{"formula": "hexagonal Au2InSr", "sg": "P63/mmc", "xc": "r²SCAN", "density of electronic states at εF [per eV per atom]": 0.41}
{"formula": "monoclinic Mg8NiZn2", "sg": "C2/m", "xc": "r²SCAN", "density of electronic states at εF [per eV per atom]": 0.32}
{"formula": "monoclinic Te4V3", "sg": "C2/m", "xc": "r²SCAN", "density of electronic states at εF [per eV per atom]": 0.60}
{"formula": "orthorhombic Al3GaY2", "sg": "Pmm2", "xc": "r²SCAN", "density of electronic states at εF [per eV per atom]": 0.38}
{"formula": "orthorhombic AlCaCu", "sg": "Pbcm", "xc": "r²SCAN", "density of electronic states at εF [per eV per atom]": 0.48}
{"formula": "tetragonal LaMgScZn", "sg": "P4mm", "xc": "r²SCAN", "density of electronic states at εF [per eV per atom]": 0.88}
{"formula": "NiPt3", "sg": "Pmmn", "xc": "r²SCAN", "density of electronic states at εF [per eV per atom]": 1.15}
{"formula": "tetragonal FeIn2La6Ni", "sg": "I4mm", "xc": "r²SCAN", "density of electronic states at εF [per eV per atom]": 0.96}
{"formula": "tetragonal Bi2NbTi5", "sg": "I4/mmm", "xc": "r²SCAN", "density of electronic states at εF [per eV per atom]": 0.88}
{"formula": "tetragonal NbPd2Pt9", "sg": "P4/mmm", "xc": "r²SCAN", "density of electronic states at εF [per eV per atom]": 1.12}
{"formula": "tetragonal Pd5SbSn", "sg": "P4/mmm", "xc": "r²SCAN", "density of electronic states at εF [per eV per atom]": 0.39}
{"formula": "tetragonal Pd2RhTi", "sg": "P4/mmm", "xc": "r²SCAN", "density of electronic states at εF [per eV per atom]": 0.84}
{"formula": "orthorhombic AuInSn", "sg": "Pnma", "xc": "r²SCAN", "density of electronic states at εF [per eV per atom]": 0.30}
{"formula": "tetragonal Pt2RhSb", "sg": "P4/mmm", "xc": "r²SCAN", "density of electronic states at εF [per eV per atom]": 0.49}
{"formula": "trigonal NScZr", "sg": "P3m1", "xc": "r²SCAN", "density of electronic states at εF [per eV per atom]": 0.53}
{"formula": "La3N2Se", "sg": "Cmcm", "xc": "r²SCAN", "density of electronic states at εF [per eV per atom]": 0.36}
{"formula": "orthorhombic CoIrO4", "sg": "Cmmm", "xc": "r2SCAN+U", "density of electronic states at εF [per eV per atom]": 0.25}
{"formula": "Y3Rh8Bi", "sg": "R3m", "xc": "r²SCAN", "density of electronic states at εF [per eV per atom]": 0.49}
{"formula": "cubic Bi3O11Pt3", "sg": "Pn-3", "xc": "r²SCAN", "density of electronic states at εF [per eV per atom]": 0.35}
{"formula": "cubic Ir7Sn6Y4", "sg": "Im-3m", "xc": "r²SCAN", "density of electronic states at εF [per eV per atom]": 0.33}
{"formula": "RbCdFe2Cl8", "sg": "C2/m", "xc": "r2SCAN+U+rVV10", "density of electronic states at εF [per eV per atom]": 0.68}
{"formula": "rhombohedral GdLi8O6", "sg": "R-3", "xc": "r²SCAN", "density of electronic states at εF [per eV per atom]": 0.50}
{"formula": "Y2Rh5Zn5", "sg": "Pmmm", "xc": "r²SCAN", "density of electronic states at εF [per eV per atom]": 0.53}
{"formula": "tetragonal Ta14W", "sg": "P42/mnm", "xc": "r²SCAN", "density of electronic states at εF [per eV per atom]": 0.64}
{"formula": "monoclinic Ca6Fe2Sn7", "sg": "C2/m", "xc": "r²SCAN", "density of electronic states at εF [per eV per atom]": 0.31}
{"formula": "tetragonal Ir4Mg8Sr", "sg": "I4/mmm", "xc": "r²SCAN", "density of electronic states at εF [per eV per atom]": 0.53}
{"formula": "La4RuCu", "sg": "C2/c", "xc": "r²SCAN", "density of electronic states at εF [per eV per atom]": 1.08}
{"formula": "orthorhombic Hf3Sc5", "sg": "Pmm2", "xc": "r²SCAN", "density of electronic states at εF [per eV per atom]": 0.89}
{"formula": "monoclinic S3SnTi", "sg": "P21/m", "xc": "r2SCAN+rVV10", "density of electronic states at εF [per eV per atom]": 0.19}
{"formula": "tetragonal AsNi6Sn", "sg": "P4/mmm", "xc": "r²SCAN", "density of electronic states at εF [per eV per atom]": 0.50}
{"formula": "cubic F12Hg4K3", "sg": "Im-3", "xc": "r²SCAN", "density of electronic states at εF [per eV per atom]": 0.30}
{"formula": "orthorhombic GaMg2", "sg": "Pnma", "xc": "r²SCAN", "density of electronic states at εF [per eV per atom]": 0.32}